## gas-phase dissociative ionization e⁻ + SbH2(NHtBu) → SbH2⁺ + NHtBu + 2 e⁻
ωB97M-V//ωB97X-D3(BJ) results
remark: not checked against measurements
reaction threshold energy from thermochemistry at 0 K: 10.95 eV

## gas-phase dissociative electron attachment e⁻ + SbH2(OSiMe3) → SbH2 + OSiMe3⁻
ωB97M-V//ωB97X-D3(BJ) results
remark: not checked against measurements
reaction threshold energy from thermochemistry at 0 K: 0.48 eV